the gas-phase ion-pair formation e⁻ + FeI2(CO)3 → FeI2(CO)2⁻ + CO⁺ + e⁻ by ωB97M-V//ωB97X-D3(BJ) (remark: not checked against measurements; a ground state's spin is unsure) → thermochemical threshold at 0 K 11.55 eV
gas-phase dissociative ionization e⁻ + Si(OH)2(OMe)2 → Si(OH)(OMe)2 + OH⁺ + 2 e⁻ by B2GP-PLYP-D3(BJ)//ωB97X-D3(BJ) (remark: not checked against measurements) → thermochemical threshold at 0 K 18.76 eV
gas-phase dissociative electron attachment e⁻ + ScCl2(SMe) → ScCl2⁻ + SMe by B2GP-PLYP-D3(BJ)//ωB97X-D3(BJ) (remark: not checked against measurements) → thermochemical threshold at 0 K 2.26 eV
the gas-phase dissociative electron attachment e⁻ + SnMe2(SiH3) → SnMe(SiH3) + CH3⁻ by CCSD(T)//ωB97X-D3(BJ) (remark: not checked against measurements) → thermochemical threshold at 0 K 1.73 eV